Simulation summary

| crystal | system | method | remark | thermochemical threshold energy at 0 K [eV] |
|---|---|---|---|---|
| gas-phase dissociative ionization e⁻ + GaF3(NHMe2) → GaF3 + HNMe2⁺ + 2 e⁻ | - | ωB97M-V//ωB97X-D3(BJ) | not checked against measurements | 10.02 |
| the gas-phase dissociative ionization e⁻ + Si(nBu)Cl2 → Si(nBu)Cl⁺ + Cl + 2 e⁻ | - | PBE0-D3(BJ)//ωB97X-D3(BJ) | not checked against measurements | 11.21 |
| gas-phase electron-impact dissociative ionization SiHBr3 + e⁻ → Br⁺ + SiHBr2 + 2e⁻ | - | ωB97M-V//ωB97X-D3(BJ) | not checked against measurements | 15.57 |
| gas-phase dissociative electron attachment e⁻ + In(allyl)Me2 → InMe2⁻ + allyl | - | CCSD(T)//ωB97X-D3(BJ) | not checked against measurements | 0.82 |
| gas-phase dissociative electron attachment e⁻ + GaCl2(OPh) → GaCl2 + OPh⁻ | - | ωB97M-V//ωB97X-D3(BJ) | not checked against measurements | 0.68 |
| gas-phase dissociative ionization e⁻ + IrMeF2 → IrMeF + F⁺ + 2 e⁻ | - | B2GP-PLYP-D3(BJ)//ωB97X-D3(BJ) | not checked against measurements; a ground state's spin is unsure | 21.86 |
| dissociative attachment (e + OsF → Os⁻ + F, gas phase) | - | PBE0-D3(BJ)//ωB97X-D3(BJ) | not checked against measurements; includes a large, rough spin-orbit shift | 3.41 |
| dipolar dissociation (DD) channel e⁻ + GeCl(NH2)2 → Cl⁻ + [Ge(NH2)2]⁺ + e⁻ (gas phase) | - | ωB97M-V//ωB97X-D3(BJ) | not checked against measurements | 7.07 |
| the gas-phase ion-pair formation e⁻ + Mo(NtBu)2(NMe2)2 → Mo(NtBu)2(NMe2)⁺ + NMe2⁻ + e⁻ | - | ωB97M-V//ωB97X-D3(BJ) | not checked against measurements | 9.10 |
| reaction SeBr4(g) + e⁻ → SeBr3⁺(g) + Br(g) + 2e⁻ | - | B2GP-PLYP-D3(BJ)//ωB97X-D3(BJ) | not checked against measurements | 9.11 |
| the gas-phase dissociative electron attachment e⁻ + CHClBr2 → CHBr2 + Cl⁻ | - | ωB97M-V//ωB97X-D3(BJ) | not checked against measurements | -0.37 |
| gas-phase dissociative electron attachment e⁻ + SnH2(NHMe2) → SnH2⁻ + HNMe2 | - | ωB97M-V//ωB97X-D3(BJ) | not checked against measurements | -0.11 |
| gas-phase dissociative electron attachment e⁻ + Hf(MeCp)2Me(OMe) → Hf(MeCp)Me(OMe)⁻ + MeCp | - | PBE0-D3(BJ)//ωB97X-D3(BJ) | not checked against measurements | 3.81 |
| electron ionization of gaseous RhF(OH) with neutral loss of RhF to leave OH⁺ and 2 free electrons | - | B2GP-PLYP-D3(BJ)//ωB97X-D3(BJ) | not checked against measurements | 16.33 |
| gas-phase dissociative ionization e⁻ + GeH3(NHtBu) → GeH3 + NHtBu⁺ (rearranged) + 2 e⁻ | - | r²SCAN-D4//ωB97X-D3(BJ) | not checked against measurements | 8.07 |
| the gas-phase dissociative electron attachment e⁻ + AsN → As⁻ + N | parent molecule: arsenic mononitride | CCSD(T)//ωB97X-D3(BJ) | not checked against measurements | 4.04 |